Relaxed structures from a DFT study of Ni on Ga's site at the Ga core of the 90° Shockley partial in GaP (F-43m)

They can include metastable forms and reference structures, such as a clean host or a free molecule. Learned potentials proposed many of the starting structures, and made any amorphous part.

The defect in the dipole's cell (Ga287NiP288, net moment 1 μB), relaxed in r2SCAN:
576
Lattice="18.8726 -18.9398 0.0166 21.1277 18.9398 -0.0294 0 0 15.4207" pbc="T T T"
P 19.652 -16.175 0.014
Ga 21.86 -15.377 0.019
P 15.074 -13.013 0.013
P 21.754 -13.014 0.011
Ga 17.308 -12.221 0.014
Ga 23.95 -12.19 0.006
P 10.558 -9.855 0.023
P 17.277 -9.855 0.009
Ga 19.509 -9.071 0.007
P 19.545 -6.706 0.005
P 26.16 -6.718 0.002
Ga 28.376 -5.963 0.021
Ga 21.773 -5.915 0.002
Ga 8.296 -5.838 0.017
P 28.439 -3.594 0.016
P 34.835 -3.647 -0.006
P 8.236 -3.462 0.016
P 21.895 -3.549 -0.001
Ga 17.485 -2.76 -0.002
Ga 3.673 -2.75 0.019
P 17.797 -0.408 -0.002
Ga 1.073 0.401 0.019
P 34.081 2.715 0.005
P 7.356 2.797 -0.004
P 20.32 2.758 -0.006
P 13.703 2.855 -0.009
Ga 15.936 3.557 -0.005
Ga 22.564 3.564 -0.008
Ga 36.31 3.564 -0.009
P 16.036 5.913 0.004
P 22.678 5.926 -0.002
P 29.429 5.867 0.035
Ga 18.249 6.699 -0.002
Ga 24.92 6.712 0.003
Ga 31.676 6.691 0.002
P 11.67 9.048 -0.008
P 18.285 9.058 0.003
P 24.962 9.082 0
Ga 13.877 9.809 0.028
Ga 20.497 9.86 -0.004
Ga 27.201 9.884 0.012
P 20.466 12.224 -0.008
P 27.189 12.26 -0.004
Ga 16.05 12.943 -0.005
Ga 22.684 13.022 -0.01
P 22.579 15.383 -0.019
Ga 18.127 16.15 -0.019
P 3.327 -0.396 0.077
Ga 7.805 0.451 0.085
Ga 29.412 3.478 0.089
P 13.853 12.158 0.069
Ga 30.66 -2.894 0.225
Ga 13.181 0.562 0.181
P 31.262 -0.6 0.751
Ni 10.981 0.509 1.45
P 33.329 -0.599 1.643
P 11.766 -3.434 1.809
P 10.542 2.697 1.849
P 16.328 -16.17 1.937
Ga 18.548 -15.37 1.941
P 18.431 -13.012 1.938
P 25.046 -12.978 1.918
Ga 13.915 -12.252 1.941
Ga 20.65 -12.225 1.937
P 13.91 -9.866 1.935
P 20.615 -9.864 1.932
P 27.22 -9.862 1.917
Ga 16.156 -9.068 1.938
Ga 22.829 -9.07 1.932
Ga 29.439 -9.141 1.93
P 29.432 -6.805 1.936
P 16.195 -6.696 1.939
P 22.858 -6.711 1.929
P 9.452 -6.626 1.943
Ga 18.442 -5.915 1.933
Ga 25.074 -5.938 1.927
Ga 11.709 -5.816 1.883
P 25.166 -3.575 1.921
P 18.566 -3.549 1.934
Ga 33.752 -2.922 1.934
Ga 27.379 -2.822 1.936
Ga 14.089 -2.71 1.9
Ga 20.813 -2.75 1.922
P 27.703 -0.461 1.866
P 14.478 -0.37 1.94
P 21.127 -0.395 1.9
Ga 16.726 0.398 1.912
Ga 23.395 0.407 1.854
Ga 37.763 0.412 1.895
P 4.086 2.765 1.926
P 17.004 2.753 1.92
P 23.688 2.76 1.908
Ga 32.838 3.436 1.933
Ga 25.97 3.526 1.918
Ga 6.255 3.614 1.905
Ga 12.654 3.631 1.933
Ga 19.228 3.55 1.918
P 32.792 5.84 1.921
P 19.346 5.912 1.924
P 26.05 5.9 1.924
P 12.743 5.968 1.93
Ga 8.375 6.737 1.879
Ga 14.957 6.696 1.935
Ga 21.568 6.715 1.924
P 14.978 9.044 1.95
P 21.612 9.08 1.924
P 28.334 9.071 1.94
Ga 17.18 9.836 1.932
Ga 23.84 9.879 1.925
P 17.149 12.193 1.931
P 23.821 12.246 1.92
Ga 19.347 13 1.92
Ga 26.054 13.059 1.926
P 19.239 15.36 1.908
Ga 21.434 16.169 1.905
P 21.118 18.531 1.906
Ga 9.439 -9.022 1.953
Ga 31.628 -6.058 2.04
P 4.85 -3.515 1.951
Ga 7.09 -2.663 1.98
Ga 4.504 0.413 1.973
Ga 28.307 6.679 1.965
P 6.815 -0.305 2.087
P 30.487 2.657 2.067
P 31.588 -3.718 2.174
Ga 29.856 0.367 2.377
P 11.284 -0.288 3.547
Ga 26.594 0.386 3.744
Ga 34.304 0.388 3.717
Ga 9.498 3.636 3.749
Ga 26.118 -9.114 3.849
P 12.815 -6.635 3.838
P 21.89 -3.554 3.847
Ga 24.115 -2.766 3.843
Ga 10.756 -2.591 3.779
P 24.385 -0.407 3.815
P 36.601 -0.414 3.761
Ga 1.093 0.404 3.837
Ga 20.037 0.403 3.842
P 34.051 2.737 3.839
P 13.737 2.768 3.831
P 20.327 2.759 3.841
Ga 22.573 3.557 3.837
Ga 36.303 3.552 3.827
P 22.686 5.924 3.845
P 9.465 5.982 3.799
Ga 24.929 6.716 3.849
P 24.975 9.091 3.849
P 20.461 12.218 3.847
P 27.224 12.295 3.85
Ga 22.676 13.015 3.844
P 22.563 15.375 3.834
Ga 18.128 16.169 3.826
P 19.656 -16.176 3.866
Ga 21.864 -15.38 3.871
P 15.07 -13.025 3.863
P 21.749 -13.022 3.864
Ga 17.305 -12.23 3.863
Ga 23.952 -12.228 3.858
P 10.559 -9.864 3.874
P 17.279 -9.865 3.86
P 23.909 -9.875 3.858
Ga 19.51 -9.077 3.859
Ga 12.794 -9.026 3.857
P 26.117 -6.772 3.855
P 19.548 -6.713 3.855
Ga 28.337 -6.09 3.862
Ga 15.079 -5.871 3.862
Ga 21.772 -5.916 3.853
Ga 8.342 -5.762 3.877
P 28.329 -3.768 3.851
P 34.843 -3.621 3.877
P 15.17 -3.498 3.866
P 8.366 -3.351 3.883
Ga 3.648 -2.758 3.865
Ga 17.457 -2.741 3.856
P 3.329 -0.398 3.854
P 17.763 -0.388 3.873
Ga 13.473 0.404 3.914
P 27.068 2.717 3.87
P 7.289 2.89 3.851
Ga 15.938 3.546 3.854
P 16.039 5.905 3.86
P 29.423 5.861 3.919
Ga 11.662 6.741 3.851
Ga 18.249 6.694 3.853
Ga 31.677 6.68 3.857
P 11.663 9.077 3.857
P 18.283 9.052 3.855
Ga 13.883 9.798 3.884
Ga 20.493 9.856 3.852
Ga 27.217 9.906 3.86
P 13.869 12.137 3.925
Ga 16.049 12.959 3.865
Ga 29.397 3.472 3.985
Ga 30.445 -2.922 4.103
Ga 7.747 0.586 4.125
P 29.875 -0.612 4.647
Ga 9.954 0.581 5.218
P 27.797 -0.603 5.512
P 33.424 -0.465 5.693
Ga 37.739 0.4 5.7
P 10.514 2.835 5.694
Ga 8.371 6.728 5.738
P 21.131 18.542 5.732
P 16.305 -16.178 5.786
Ga 18.532 -15.382 5.792
P 18.422 -13.02 5.793
P 25.038 -12.98 5.801
Ga 13.949 -12.216 5.792
Ga 20.643 -12.233 5.792
P 20.607 -9.87 5.789
P 27.22 -9.864 5.776
P 13.928 -9.844 5.78
Ga 16.17 -9.06 5.785
Ga 22.82 -9.077 5.783
Ga 29.434 -9.121 5.802
Ga 9.44 -9.028 5.802
P 29.431 -6.782 5.811
P 16.208 -6.694 5.777
P 22.845 -6.72 5.783
P 9.451 -6.634 5.8
Ga 25.061 -5.961 5.782
Ga 18.451 -5.912 5.78
Ga 11.708 -5.812 5.781
P 4.804 -3.554 5.789
P 18.576 -3.55 5.771
P 25.132 -3.606 5.78
P 11.759 -3.42 5.777
Ga 27.341 -2.913 5.761
Ga 20.82 -2.751 5.774
Ga 33.735 -2.832 5.79
Ga 7.022 -2.697 5.787
Ga 14.078 -2.676 5.822
P 21.127 -0.396 5.766
Ga 4.296 0.398 5.828
Ga 16.671 0.402 5.828
Ga 23.364 0.418 5.755
P 4.067 2.766 5.79
P 17.018 2.755 5.78
P 23.669 2.769 5.773
Ga 19.242 3.546 5.773
Ga 32.921 3.543 5.806
Ga 6.246 3.611 5.793
Ga 12.713 3.582 5.761
Ga 25.936 3.552 5.771
P 12.748 5.937 5.766
P 19.352 5.911 5.779
P 26.038 5.918 5.784
P 32.842 5.91 5.782
Ga 14.957 6.694 5.79
Ga 21.573 6.707 5.775
Ga 28.292 6.701 5.82
P 14.979 9.043 5.809
P 21.609 9.071 5.777
P 28.328 9.083 5.794
Ga 17.185 9.829 5.783
Ga 23.836 9.862 5.777
P 17.157 12.183 5.782
P 23.805 12.226 5.771
Ga 19.349 13.008 5.773
Ga 26.032 13.028 5.771
P 19.238 15.372 5.759
Ga 21.436 16.178 5.76
Ga 31.637 -6.046 5.865
P 31.606 -3.703 5.95
P 6.48 -0.385 5.866
P 14.388 -0.327 5.937
P 30.683 2.704 5.928
Ga 31.285 0.409 6.231
P 9.779 -0.382 7.395
Ga 10.405 -2.671 7.619
P 24.529 -0.403 7.627
Ga 26.838 0.39 7.582
Ga 34.542 0.373 7.575
Ga 9.49 3.636 7.631
P 19.641 -16.177 7.724
Ga 21.846 -15.378 7.726
P 15.075 -13.015 7.723
P 21.748 -13.015 7.721
Ga 17.309 -12.222 7.723
Ga 23.944 -12.189 7.714
P 10.559 -9.858 7.732
P 17.278 -9.856 7.718
P 23.92 -9.838 7.712
Ga 12.803 -9.051 7.71
Ga 19.51 -9.07 7.717
Ga 26.137 -9.071 7.701
P 12.844 -6.675 7.685
P 19.545 -6.704 7.714
P 26.159 -6.715 7.711
Ga 28.375 -5.962 7.73
Ga 8.266 -5.877 7.728
Ga 15.102 -5.901 7.709
Ga 21.773 -5.912 7.712
P 28.439 -3.592 7.726
P 34.837 -3.645 7.704
P 8.178 -3.518 7.725
P 15.229 -3.542 7.7
P 21.893 -3.545 7.706
Ga 3.659 -2.754 7.727
Ga 17.496 -2.756 7.706
Ga 24.123 -2.753 7.702
P 17.834 -0.407 7.701
P 36.751 -0.419 7.664
Ga 1.055 0.398 7.731
Ga 20.059 0.405 7.689
P 27.103 2.736 7.675
P 34.082 2.715 7.716
P 7.332 2.777 7.701
P 20.33 2.76 7.704
P 13.814 2.891 7.704
Ga 16.003 3.611 7.708
Ga 22.569 3.564 7.702
Ga 36.311 3.563 7.701
P 22.679 5.924 7.708
P 29.428 5.866 7.745
P 9.458 5.976 7.665
P 16.072 5.952 7.715
Ga 11.669 6.715 7.69
Ga 18.276 6.724 7.708
Ga 24.919 6.706 7.713
Ga 31.675 6.689 7.712
P 11.668 9.053 7.701
P 18.296 9.076 7.713
P 24.954 9.072 7.71
Ga 13.876 9.813 7.737
Ga 20.505 9.869 7.706
Ga 27.191 9.866 7.722
P 20.467 12.23 7.702
P 27.166 12.235 7.706
Ga 16.051 12.946 7.705
Ga 22.682 13.022 7.7
P 22.57 15.382 7.692
Ga 18.13 16.151 7.692
P 3.299 -0.401 7.786
Ga 7.583 0.393 7.772
Ga 29.41 3.477 7.799
P 13.853 12.161 7.779
Ga 30.66 -2.893 7.935
Ga 13.388 0.592 7.924
P 31.264 -0.599 8.461
Ga 11.168 0.591 8.979
P 33.331 -0.599 9.354
P 11.778 -3.438 9.495
P 10.551 2.832 9.535
P 25.039 -12.98 9.627
Ga 20.65 -12.225 9.649
P 13.911 -9.868 9.643
P 20.614 -9.863 9.643
P 27.216 -9.853 9.626
Ga 16.157 -9.071 9.648
Ga 22.828 -9.068 9.643
Ga 29.437 -9.137 9.639
P 29.431 -6.802 9.646
P 16.198 -6.698 9.648
P 22.856 -6.709 9.639
P 9.453 -6.632 9.649
Ga 18.444 -5.914 9.643
Ga 25.073 -5.938 9.637
Ga 11.715 -5.821 9.582
P 25.164 -3.573 9.631
P 18.572 -3.548 9.645
Ga 33.753 -2.922 9.645
Ga 27.378 -2.822 9.646
Ga 14.125 -2.7 9.606
Ga 20.817 -2.747 9.633
P 27.7 -0.46 9.576
P 21.133 -0.393 9.617
Ga 16.831 0.396 9.65
Ga 23.397 0.408 9.569
Ga 37.767 0.411 9.613
P 4.069 2.762 9.635
P 17.038 2.76 9.635
P 23.688 2.761 9.622
Ga 32.838 3.436 9.644
Ga 25.969 3.525 9.63
Ga 6.237 3.611 9.601
Ga 19.25 3.557 9.636
Ga 12.711 3.672 9.605
P 32.792 5.839 9.631
P 19.357 5.918 9.636
P 26.05 5.899 9.636
P 12.761 5.999 9.634
Ga 8.362 6.75 9.584
Ga 14.976 6.718 9.642
Ga 21.576 6.718 9.636
P 21.613 9.081 9.636
Ga 17.188 9.846 9.642
Ga 23.839 9.875 9.637
P 17.152 12.2 9.643
P 23.814 12.241 9.631
Ga 19.35 13.004 9.632
Ga 26.043 13.047 9.636
P 19.24 15.364 9.621
Ga 21.435 16.172 9.62
P 21.125 18.534 9.633
P 16.328 -16.17 9.65
Ga 18.548 -15.371 9.656
P 18.431 -13.013 9.65
Ga 13.915 -12.254 9.651
Ga 9.44 -9.027 9.664
P 4.829 -3.529 9.662
Ga 7.062 -2.686 9.691
P 14.638 -0.384 9.667
Ga 4.449 0.406 9.698
Ga 28.307 6.677 9.677
P 14.985 9.061 9.66
P 28.334 9.067 9.65
Ga 31.628 -6.057 9.751
P 6.728 -0.333 9.819
P 30.486 2.657 9.778
P 31.588 -3.717 9.884
Ga 29.854 0.367 10.085
P 11.337 -0.363 11.174
Ga 34.304 0.388 11.429
P 12.819 -6.639 11.541
Ga 10.763 -2.649 11.471
P 24.385 -0.407 11.531
P 36.601 -0.414 11.476
Ga 26.594 0.386 11.457
P 13.736 2.764 11.52
P 7.278 2.887 11.547
Ga 36.303 3.552 11.539
Ga 9.465 3.672 11.468
P 9.461 6.007 11.503
P 22.566 15.377 11.549
Ga 18.128 16.17 11.539
P 19.659 -16.176 11.583
Ga 21.866 -15.38 11.588
P 15.069 -13.024 11.575
P 21.75 -13.022 11.578
Ga 17.305 -12.229 11.575
Ga 23.953 -12.228 11.571
P 10.559 -9.865 11.586
P 17.279 -9.865 11.572
P 23.909 -9.875 11.569
Ga 19.51 -9.076 11.57
Ga 26.118 -9.113 11.563
Ga 12.796 -9.029 11.564
P 26.117 -6.772 11.567
P 19.548 -6.713 11.567
Ga 28.337 -6.09 11.574
Ga 15.084 -5.877 11.572
Ga 21.772 -5.916 11.565
Ga 8.344 -5.769 11.582
P 28.329 -3.768 11.561
P 21.89 -3.554 11.56
P 34.843 -3.62 11.589
P 15.184 -3.507 11.574
P 8.367 -3.357 11.583
Ga 3.652 -2.758 11.585
Ga 24.115 -2.766 11.556
Ga 17.47 -2.742 11.569
P 3.345 -0.397 11.611
P 17.804 -0.391 11.624
Ga 1.103 0.404 11.572
Ga 13.528 0.384 11.569
Ga 20.064 0.403 11.577
P 27.068 2.717 11.582
P 34.051 2.738 11.55
P 20.334 2.76 11.563
Ga 15.94 3.545 11.552
Ga 22.578 3.559 11.555
P 16.041 5.906 11.567
P 22.689 5.925 11.56
P 29.423 5.861 11.631
Ga 11.666 6.749 11.555
Ga 18.252 6.694 11.562
Ga 24.931 6.717 11.562
Ga 31.677 6.679 11.568
P 11.663 9.084 11.566
P 18.285 9.053 11.566
P 24.975 9.092 11.561
Ga 13.884 9.803 11.595
Ga 20.495 9.858 11.564
Ga 27.217 9.905 11.57
P 13.87 12.14 11.637
P 20.463 12.22 11.56
P 27.224 12.294 11.559
Ga 16.05 12.961 11.577
Ga 22.678 13.016 11.558
Ga 29.396 3.471 11.697
Ga 30.444 -2.922 11.814
Ga 7.746 0.581 11.795
P 29.874 -0.612 12.356
Ga 9.988 0.594 12.786
P 27.798 -0.604 13.223
P 33.421 -0.465 13.403
Ga 37.738 0.402 13.416
P 10.495 2.841 13.375
Ga 12.687 3.587 13.433
P 16.307 -16.177 13.499
Ga 18.536 -15.381 13.506
P 18.423 -13.02 13.505
P 25.045 -12.978 13.511
Ga 13.948 -12.214 13.503
Ga 20.644 -12.232 13.505
P 20.607 -9.87 13.5
P 27.223 -9.866 13.491
P 13.926 -9.841 13.491
Ga 16.169 -9.06 13.497
Ga 22.821 -9.078 13.494
Ga 29.436 -9.121 13.515
Ga 9.441 -9.026 13.513
P 29.431 -6.782 13.522
P 16.207 -6.695 13.491
P 22.846 -6.721 13.494
P 9.456 -6.631 13.508
Ga 25.062 -5.962 13.494
Ga 18.451 -5.914 13.494
Ga 11.714 -5.826 13.486
P 18.577 -3.553 13.489
P 25.132 -3.608 13.492
P 4.829 -3.54 13.502
P 11.774 -3.44 13.474
Ga 27.342 -2.913 13.472
Ga 20.822 -2.753 13.49
Ga 33.733 -2.832 13.501
Ga 7.055 -2.683 13.504
Ga 14.079 -2.694 13.518
P 21.138 -0.4 13.498
Ga 16.644 0.402 13.544
Ga 23.372 0.418 13.477
P 4.085 2.767 13.505
P 16.995 2.75 13.492
P 23.672 2.769 13.489
Ga 19.228 3.544 13.487
Ga 32.92 3.544 13.517
Ga 6.262 3.615 13.504
Ga 25.938 3.554 13.485
P 12.744 5.939 13.469
P 19.344 5.908 13.491
P 26.04 5.92 13.496
P 32.842 5.911 13.494
Ga 8.379 6.726 13.459
Ga 14.953 6.69 13.494
Ga 21.57 6.707 13.487
Ga 28.293 6.704 13.532
P 14.977 9.04 13.519
P 21.61 9.072 13.489
P 28.33 9.086 13.505
Ga 17.183 9.826 13.494
Ga 23.839 9.867 13.489
P 17.157 12.18 13.494
P 23.814 12.233 13.483
Ga 19.349 13.007 13.485
Ga 26.044 13.04 13.483
P 19.239 15.371 13.471
Ga 21.437 16.177 13.475
P 21.129 18.541 13.453
Ga 31.636 -6.046 13.577
P 6.598 -0.359 13.632
P 14.325 -0.336 13.644
Ga 4.375 0.405 13.57
P 30.683 2.704 13.638
P 31.605 -3.703 13.661
Ga 31.283 0.409 13.941
P 10.148 -0.259 15.031
Ga 10.486 -2.615 15.33
P 24.537 -0.406 15.342
Ga 26.844 0.39 15.294
Ga 34.537 0.373 15.284
P 23.923 -9.839 15.423
Ga 26.14 -9.074 15.415
Ga 12.802 -9.048 15.423
P 12.84 -6.671 15.403
Ga 15.099 -5.899 15.421
P 15.217 -3.538 15.416
Ga 24.124 -2.754 15.413
P 36.743 -0.421 15.373
Ga 20.037 0.404 15.404
P 27.106 2.736 15.387
Ga 9.53 3.61 15.378
P 9.473 5.958 15.381
Ga 11.673 6.709 15.404
